Relaxed structures from a DFT study of Co(CO)4 adsorbed on Al/Co-terminated CoAl(110) precovered with 4.4 CH3 per nm²

They can include metastable forms and reference structures, such as a clean host or a free molecule. Learned potentials proposed many of the starting structures, and made any amorphous part.

A slab (Al32C8Co33H12O4), relaxed in rev-vdW-DF2 with the first 32 atoms held:
89
Lattice="9.8332 0 0 -3.2777 9.2708 0 0 0 22.5" pbc="T T F"
Al 0 0 6
Co 2.458 0 6
Al 4.917 0 6
Co 7.375 0 6
Co -0.819 2.318 6
Al 1.639 2.318 6
Co 4.097 2.318 6
Al 6.555 2.318 6
Al -1.639 4.635 6
Co 0.819 4.635 6
Al 3.278 4.635 6
Co 5.736 4.635 6
Co -2.458 6.953 6
Al 0 6.953 6
Co 2.458 6.953 6
Al 4.917 6.953 6
Co 0.819 1.159 8.007
Al 3.278 1.159 8.007
Co 5.736 1.159 8.007
Al 8.194 1.159 8.007
Al 0 3.477 8.007
Co 2.458 3.477 8.007
Al 4.917 3.477 8.007
Co 7.375 3.477 8.007
Co -0.819 5.794 8.007
Al 1.639 5.794 8.007
Co 4.097 5.794 8.007
Al 6.555 5.794 8.007
Al -1.639 8.112 8.007
Co 0.819 8.112 8.007
Al 3.278 8.112 8.007
Co 5.736 8.112 8.007
Co 7.369 0.019 9.981
Al 9.829 0.002 9.969
Al 1.643 2.294 10.012
Co 4.107 2.326 10.03
Al 6.544 2.342 10.043
Co 9.004 2.32 9.987
Al -1.636 4.633 9.992
Co 0.852 4.617 10.021
Co 5.718 4.643 10.029
Al 0.01 6.923 10.035
Co 2.456 6.943 10.036
Co -2.446 6.955 9.984
Al 4.921 6.979 10.023
Co -0.827 9.257 9.982
Al 1.634 9.265 10.039
Al 3.286 4.634 10.058
Co 0.791 1.046 11.922
Co 5.827 8.217 11.949
Al 3.287 1.075 12.01
Co 5.731 1.185 12.036
Al 8.139 1.202 12.022
Al 0.028 3.415 12.002
Co 7.386 3.58 11.991
Co -0.852 5.677 11.986
Al 6.543 5.868 12.007
Co 0.811 8.027 12.01
Al 3.265 8.189 12.025
Co 2.429 3.321 12.105
Co 4.149 5.958 12.117
Al -1.555 8.044 12.055
Al 4.921 3.516 12.201
Al 1.661 5.737 12.172
C 9.389 0.355 13.578
C -1.165 4.264 13.612
H 0.551 0.798 13.858
C 2.24 2.979 13.892
H 7.652 3.839 13.887
C 4.378 6.303 13.891
C -0.069 8.391 13.874
C 6.055 0.866 14.033
Co 3.27 4.647 14.024
H 6.103 8.617 14.041
H -1.158 5.284 14.062
H 8.658 0.932 14.182
H -0.436 3.681 14.213
H 3.185 0.147 14.281
H -1.006 7.93 14.26
H 0.731 7.85 14.402
H 3.138 9.158 14.401
H 5.059 1.005 14.48
H 6.707 1.628 14.485
O 1.844 2.293 14.781
O 4.812 6.948 14.788
C 4.471 3.943 15.125
C 2.08 5.395 15.099
O 5.209 3.57 15.933
O 1.354 5.823 15.893

A slab (Al32C8Co33H12O4), relaxed in rev-vdW-DF2 with the first 32 atoms held:
89
Lattice="9.8332 0 0 -3.2777 9.2708 0 0 0 22.5" pbc="T T F"
Al 0 0 6
Co 2.458 0 6
Al 4.917 0 6
Co 7.375 0 6
Co -0.819 2.318 6
Al 1.639 2.318 6
Co 4.097 2.318 6
Al 6.555 2.318 6
Al -1.639 4.635 6
Co 0.819 4.635 6
Al 3.278 4.635 6
Co 5.736 4.635 6
Co -2.458 6.953 6
Al 0 6.953 6
Co 2.458 6.953 6
Al 4.917 6.953 6
Co 0.819 1.159 8.007
Al 3.278 1.159 8.007
Co 5.736 1.159 8.007
Al 8.194 1.159 8.007
Al 0 3.477 8.007
Co 2.458 3.477 8.007
Al 4.917 3.477 8.007
Co 7.375 3.477 8.007
Co -0.819 5.794 8.007
Al 1.639 5.794 8.007
Co 4.097 5.794 8.007
Al 6.555 5.794 8.007
Al -1.639 8.112 8.007
Co 0.819 8.112 8.007
Al 3.278 8.112 8.007
Co 5.736 8.112 8.007
Co 7.362 0.005 9.989
Al 9.818 0.01 9.966
Al 1.63 2.306 10.02
Co 4.104 2.322 10.036
Co 9.005 2.328 9.989
Al -1.626 4.647 10.026
Co 0.842 4.625 10.035
Co 5.734 4.628 10.036
Al 0.016 6.942 9.987
Co 2.475 6.935 10.035
Co -2.459 6.963 9.971
Al 4.925 6.966 10.019
Co -0.829 9.268 9.972
Al 1.632 9.255 10.027
Al 6.541 2.328 10.056
Al 3.293 4.624 10.057
Co 0.768 1.071 11.932
Co 5.801 8.191 11.931
Al 3.257 1.095 12.007
Co 5.667 1.093 12.02
Al 8.134 1.201 11.992
Co 7.415 3.564 12.021
Al 6.609 5.835 12.007
Co -0.716 5.859 11.972
Co 0.793 7.993 11.972
Al -1.625 8.101 11.988
Co 2.367 3.338 12.117
Al -0.052 3.47 12.08
Co 4.197 5.927 12.117
Al 3.266 8.163 12.081
Al 4.929 3.468 12.204
Al 1.741 5.723 12.151
C 9.35 0.341 13.558
C -0.451 7.271 13.625
C 5.978 0.336 13.93
H 0.497 0.736 13.925
C 2.251 2.939 13.894
C 8.236 3.527 13.93
C 4.536 6.169 13.894
H 6.028 8.557 13.926
Co 3.35 4.584 14.025
H -0.498 6.226 14.016
H 0.52 7.67 14.007
H 8.599 0.872 14.176
H -1.233 7.827 14.185
H -0.557 3.295 14.259
H 3.265 8.703 14.259
H 4.995 0.234 14.409
H 6.498 1.168 14.431
H 7.625 2.759 14.43
H 8.005 4.487 14.409
O 1.882 2.236 14.779
O 5.077 6.751 14.779
C 4.528 3.751 15.057
C 2.238 5.371 15.157
O 5.231 3.254 15.829
O 1.572 5.843 15.978

A slab (Al32C8Co33H12O4), relaxed in rev-vdW-DF2 with the first 32 atoms held:
89
Lattice="9.8332 0 0 -3.2777 9.2708 0 0 0 22.5" pbc="T T F"
Al 0 0 6
Co 2.458 0 6
Al 4.917 0 6
Co 7.375 0 6
Co -0.819 2.318 6
Al 1.639 2.318 6
Co 4.097 2.318 6
Al 6.555 2.318 6
Al -1.639 4.635 6
Co 0.819 4.635 6
Al 3.278 4.635 6
Co 5.736 4.635 6
Co -2.458 6.953 6
Al 0 6.953 6
Co 2.458 6.953 6
Al 4.917 6.953 6
Co 0.819 1.159 8.007
Al 3.278 1.159 8.007
Co 5.736 1.159 8.007
Al 8.194 1.159 8.007
Al 0 3.477 8.007
Co 2.458 3.477 8.007
Al 4.917 3.477 8.007
Co 7.375 3.477 8.007
Co -0.819 5.794 8.007
Al 1.639 5.794 8.007
Co 4.097 5.794 8.007
Al 6.555 5.794 8.007
Al -1.639 8.112 8.007
Co 0.819 8.112 8.007
Al 3.278 8.112 8.007
Co 5.736 8.112 8.007
Co 2.452 0.002 9.979
Co 7.356 0.016 9.994
Al 9.819 0.008 9.969
Al 1.616 2.309 10.017
Co 4.085 2.318 10.041
Al 6.532 2.32 10.044
Co 8.99 2.319 9.986
Al -1.621 4.64 10.024
Co 0.845 4.639 10.035
Al 3.294 4.62 10.048
Co 5.741 4.623 10.022
Co 2.474 6.926 10.033
Co -2.435 6.96 9.98
Al 0.036 6.963 10.013
Al 4.94 6.96 10.014
Al 1.623 9.247 10.015
Co 0.759 1.054 11.938
Co 5.841 8.169 11.938
Co 5.685 1.046 12.006
Al 3.218 1.105 12.017
Al 8.137 1.186 12.041
Al -0.045 3.461 12.025
Co 7.391 3.506 12.028
Co -0.672 5.848 11.987
Al 6.638 5.81 11.987
Al -1.587 8.106 11.989
Al 3.349 8.087 11.999
Co 2.368 3.334 12.12
Co 4.243 5.871 12.104
Al 4.92 3.468 12.156
Al 1.77 5.736 12.168
Co 0.864 8.086 12.151
C 9.357 0.321 13.597
C 4.615 0.334 13.667
C -0.479 7.122 13.66
H 5.527 1.051 13.762
H -0.772 6.012 13.78
C 2.098 3.031 13.889
C 4.631 6.072 13.886
H 6.011 8.531 13.944
H 0.487 0.705 13.999
C 7.822 3.436 14.037
Co 3.363 4.576 14.03
H 3.804 0.871 14.207
H 8.58 0.852 14.189
H -1.313 7.672 14.155
H 1.628 8.793 14.35
H -0.964 3.359 14.388
H 0.36 7.217 14.358
H 7.282 2.601 14.509
H 7.43 4.363 14.486
O 5.245 6.614 14.749
O 1.611 2.437 14.796
C 4.423 3.65 15.102
C 2.326 5.459 15.157
O 5.015 3.07 15.91
O 1.743 6.017 15.989

A slab (Al32C8Co33H12O4), relaxed in rev-vdW-DF2 with the first 32 atoms held:
89
Lattice="9.8332 0 0 -3.2777 9.2708 0 0 0 22.5" pbc="T T F"
Al 0 0 6
Co 2.458 0 6
Al 4.917 0 6
Co 7.375 0 6
Co -0.819 2.318 6
Al 1.639 2.318 6
Co 4.097 2.318 6
Al 6.555 2.318 6
Al -1.639 4.635 6
Co 0.819 4.635 6
Al 3.278 4.635 6
Co 5.736 4.635 6
Co -2.458 6.953 6
Al 0 6.953 6
Co 2.458 6.953 6
Al 4.917 6.953 6
Co 0.819 1.159 8.007
Al 3.278 1.159 8.007
Co 5.736 1.159 8.007
Al 8.194 1.159 8.007
Al 0 3.477 8.007
Co 2.458 3.477 8.007
Al 4.917 3.477 8.007
Co 7.375 3.477 8.007
Co -0.819 5.794 8.007
Al 1.639 5.794 8.007
Co 4.097 5.794 8.007
Al 6.555 5.794 8.007
Al -1.639 8.112 8.007
Co 0.819 8.112 8.007
Al 3.278 8.112 8.007
Co 5.736 8.112 8.007
Co 7.372 0.023 9.984
Al 9.831 0 9.969
Al 1.646 2.291 10.014
Co 4.111 2.319 10.027
Al 6.549 2.344 10.049
Co 8.996 2.316 9.981
Al -1.635 4.633 9.991
Co 0.855 4.622 10.018
Co 5.719 4.654 10.035
Al 0.014 6.922 10.031
Co 2.461 6.934 10.036
Co -2.456 6.952 9.988
Al 4.924 6.98 10.023
Co -0.82 9.255 9.979
Al 1.642 9.258 10.04
Al 3.29 4.628 10.057
Co 0.811 1.025 11.921
Co 5.854 8.198 11.947
Al 3.31 1.056 12.015
Co 5.754 1.174 12.046
Al 0.06 3.384 11.986
Co 7.461 3.55 11.995
Co -0.784 5.646 11.972
Al 6.583 5.85 12.036
Al -1.535 8.034 12.036
Co 0.83 8.013 12.007
Al 3.285 8.167 12.012
Al 8.16 1.2 12.056
Co 2.461 3.295 12.112
Co 4.184 5.928 12.11
Al 4.94 3.494 12.174
Al 1.676 5.713 12.193
C 9.412 0.323 13.59
C 7.772 4.968 13.618
H 0.558 0.754 13.916
C 2.274 2.957 13.906
C 4.358 6.317 13.875
C -0.069 8.386 13.862
H 7.712 3.9 13.964
Co 3.297 4.627 14.025
H -1.058 5.328 13.968
H 6.113 8.56 14.001
C 5.997 0.969 14.065
H 8.661 0.873 14.196
H 7.032 5.516 14.237
H -1.011 7.928 14.24
H 3.19 0.138 14.278
H 0.725 7.838 14.392
H 3.03 9.251 14.447
H 5.005 1.165 14.5
H 6.679 1.711 14.505
O 1.882 2.266 14.79
O 4.744 6.987 14.777
C 2.08 5.364 15.078
C 4.49 3.971 15.162
O 1.331 5.778 15.858
O 5.218 3.644 15.998

A slab (Al32C8Co33H12O4), relaxed in rev-vdW-DF2 with the first 32 atoms held:
89
Lattice="9.8332 0 0 -3.2777 9.2708 0 0 0 22.5" pbc="T T F"
Al 0 0 6
Co 2.458 0 6
Al 4.917 0 6
Co 7.375 0 6
Co -0.819 2.318 6
Al 1.639 2.318 6
Co 4.097 2.318 6
Al 6.555 2.318 6
Al -1.639 4.635 6
Co 0.819 4.635 6
Al 3.278 4.635 6
Co 5.736 4.635 6
Co -2.458 6.953 6
Al 0 6.953 6
Co 2.458 6.953 6
Al 4.917 6.953 6
Co 0.819 1.159 8.007
Al 3.278 1.159 8.007
Co 5.736 1.159 8.007
Al 8.194 1.159 8.007
Al 0 3.477 8.007
Co 2.458 3.477 8.007
Al 4.917 3.477 8.007
Co 7.375 3.477 8.007
Co -0.819 5.794 8.007
Al 1.639 5.794 8.007
Co 4.097 5.794 8.007
Al 6.555 5.794 8.007
Al -1.639 8.112 8.007
Co 0.819 8.112 8.007
Al 3.278 8.112 8.007
Co 5.736 8.112 8.007
Al -0.004 0.013 10.037
Co 2.456 0.002 10.005
Co -0.807 2.326 10.016
Al 1.666 2.331 10.01
Co 4.131 2.278 10.01
Al 6.592 2.319 10.038
Co 0.827 4.635 9.983
Al 3.282 4.602 9.996
Co 5.74 4.642 9.991
Al -1.633 4.656 10.023
Co 2.458 6.939 10.003
Al 4.904 6.943 10.037
Al -0.009 6.957 9.976
Co 7.341 6.966 10.022
Al 1.647 9.238 10.031
Co 4.096 9.27 10.037
Al 3.337 1.109 12.021
Co 0.899 1.256 11.98
Al 5.006 3.421 11.961
Al 0.027 3.536 12.026
Co 7.456 3.566 12.024
Co 4.109 5.638 11.967
Al 1.673 5.726 12.009
Co -0.716 5.854 11.95
Co 0.787 7.994 11.969
Al -1.677 8.121 12.013
Co 5.778 1.115 12.127
Al 8.273 1.229 12.07
Co 2.541 3.457 12.082
Al 6.563 5.762 12.096
Al 3.237 8.019 12.058
Co 5.736 8.078 12.091
C 2.993 4.968 13.649
C -0.468 7.311 13.602
C 2.053 1.728 13.677
H 3.946 5.617 13.749
H 1.044 1.203 13.804
C 5.441 1.417 13.807
C 7.008 4.408 13.894
H 0.53 7.731 13.912
Co 4.282 9.15 13.916
H -0.481 6.271 14.009
C 5.817 8.021 13.955
H 2.761 1.076 14.227
H 6.902 5.468 14.22
H 2.227 5.554 14.201
H -1.219 7.853 14.213
H 1.954 2.63 14.291
H 3.229 4.121 14.308
H 6.156 3.901 14.373
H 7.926 4.089 14.406
C 8.248 1.159 14.923
O 5.094 1.732 14.884
O 6.423 7.584 14.884
C 3.237 8.207 14.981
O 8.712 1.94 15.643
O 2.565 7.634 15.733

A slab (Al32C4Co32H12), relaxed in rev-vdW-DF2 with the first 32 atoms held:
80
Lattice="9.8332 0 0 -3.2777 9.2708 0 0 0 22.5" pbc="T T F"
Al 0 0 6
Co 2.458 0 6
Al 4.917 0 6
Co 7.375 0 6
Co -0.819 2.318 6
Al 1.639 2.318 6
Co 4.097 2.318 6
Al 6.555 2.318 6
Al -1.639 4.635 6
Co 0.819 4.635 6
Al 3.278 4.635 6
Co 5.736 4.635 6
Co -2.458 6.953 6
Al 0 6.953 6
Co 2.458 6.953 6
Al 4.917 6.953 6
Co 0.819 1.159 8.007
Al 3.278 1.159 8.007
Co 5.736 1.159 8.007
Al 8.194 1.159 8.007
Al 0 3.477 8.007
Co 2.458 3.477 8.007
Al 4.917 3.477 8.007
Co 7.375 3.477 8.007
Co -0.819 5.794 8.007
Al 1.639 5.794 8.007
Co 4.097 5.794 8.007
Al 6.555 5.794 8.007
Al -1.639 8.112 8.007
Co 0.819 8.112 8.007
Al 3.278 8.112 8.007
Co 5.736 8.112 8.007
Co 7.366 0.014 9.995
Al 9.83 0.002 9.999
Al 1.648 2.303 10.02
Co 4.122 2.304 9.996
Co 9.012 2.319 9.999
Co 0.821 4.621 9.988
Al 3.283 4.635 10.002
Co 5.741 4.64 10
Al 8.193 4.633 9.996
Al 0.002 6.933 10.045
Co -2.456 6.955 10.005
Co 2.44 6.966 10.005
Al 4.913 6.972 10.036
Co -0.822 9.265 10.001
Al 6.552 2.335 10.053
Al 1.636 9.267 10.067
Co 2.502 3.484 11.926
Co 4.062 5.786 11.944
Co 0.806 1.068 11.988
Al 8.143 1.198 12.031
Al 0.081 3.419 12.041
Co 7.416 3.586 11.999
Co -0.888 5.685 11.987
Co 5.815 8.205 12.011
Al 3.266 1.16 12.051
Co 5.741 1.176 12.079
Al 4.936 3.496 12.111
Al 1.634 5.751 12.086
Al 6.474 5.868 12.065
Co 0.812 8.04 12.053
Al -1.551 8.054 12.063
Al 3.3 8.112 12.067
C 9.402 0.357 13.617
C -1.17 4.279 13.626
H 0.579 0.812 13.87
C -0.011 8.258 13.947
H 7.663 3.902 13.975
H -1.107 5.338 13.987
C 6.007 1.031 14.097
H 6.142 8.604 14.062
H 8.668 0.925 14.221
H -0.411 3.727 14.22
H -1.02 7.93 14.282
H 0.116 9.264 14.38
H 6.289 0.038 14.489
H 5.025 1.272 14.532
H 6.717 1.763 14.513
H 0.681 7.576 14.466
